DFT results

Calculations on the N(Se) defect (next to 3 Pt) in PtSe₄Sn (space group P3̄m1) (1 in 16) with PBE+D3(BJ) yield a cell parameter a of 3.767 Å, a lattice parameter c of 10.70 Å, an average distance from the impurity site to the 3 nearest atoms of 2.166 Å and a relative variation of the volume per atom of -2.704 %.
With DFT-r2SCAN, we obtain for the Ga(Mg) defect (7-fold site) in alpha-magnesium antimonide (1 in 27) a cell parameter a of 4.569 Å, an average distance from the impurity site to the 7 nearest atoms of 2.965 Å and a relative variation of the volume per atom of -0.274 %.
With DFT-PBE, we obtain for the C(N) defect (next to 4 Si) in ordered Ge₀.₅Si₂.₅N₄ (space group R3̄m) (12.5% C) a cell parameter a of 5.581 Å, a lattice parameter c of 13.99 Å, an average distance from the impurity site to the 4 nearest atoms of 1.944 Å and a relative variation of the volume per atom of 2.162 %.
Calculations on BeHgZn2Te4 (space group Pmm2) with DFT-PBEsol yield a cell parameter a of 4.262 Å, a b lattice parameter of 4.269 Å and a lattice parameter c of 12.28 Å.
Calculations on Ir₂La (space group Fd3̄m) with DFT-PBEsol yield a cell parameter a of 7.640 Å. Experiment gives it a = 7.688 Å (C15 Cu2Mg type).
Calculations on O₄RuTi (space group Cmmm) with DFT-PBE yield a cell parameter a of 6.550 Å, a b lattice parameter of 6.666 Å, a lattice parameter c of 2.970 Å, a density ρ of 5.454 g/cm^3, a ⟨dNN⟩ of 1.973 Å and a shortest nearest-neighbor distance of 1.956 Å.
Calculations on As substituting for Ge (site 3 of 7) in Sn5Ge11 (space group Pmm2) (9.09% As) with DFT-PBEsol yield a cell parameter a of 4.276 Å, a b lattice parameter of 16.86 Å, a lattice parameter c of 5.925 Å, an average distance from the impurity site to the 4 nearest atoms of 2.601 Å and a relative variation of the volume per atom of 1.177 %.
Calculations on the Al(In) defect (next to 1 As and 3 Sb) in ordered In₀.₅Ga₀.₅As₀.₅Sb₀.₅ (space group P3m1) (1 in 8) with DFT-PBE yield a cell parameter a of 4.356 Å, a lattice parameter c of 14.38 Å, an average distance from the impurity site to the 4 nearest atoms of 2.619 Å and a relative variation of the volume per atom of -1.314 %.
With DFT-r2SCAN, we obtain for the Mo(Ti) defect in ordered Zr₀.₅Ti₀.₅N (space group R3̄m) (1 in 7) a cell parameter a of 3.146 Å, a lattice parameter c of 15.19 Å, an average distance from the impurity site to the 6 nearest atoms of 2.245 Å and a relative variation of the volume per atom of 0.285 %.
With DFT-PBEsol, we obtain for MgZnO2 (space group P4/mmm) (under -1.5% of biaxial strain in the (001) plane) a cell parameter a of 2.959 Å and a lattice parameter c of 4.296 Å.
With DFT-PBE, we obtain for the N(O) defect (next to 1 W) in tetragonal tungsten trioxide (space group P4/nmm) (1 in 24) a cell parameter a of 5.378 Å, a lattice parameter c of 3.979 Å, a mean dopant–nearest-neighbour distance of 1.799 Å and a relative variation of the volume per atom of 0.308 %.
Calculations on ordered Cd₀.₅Hg₀.₅S (space group R3m) with DFT-r2SCAN yield a cell parameter a of 4.182 Å and a lattice parameter c of 20.44 Å.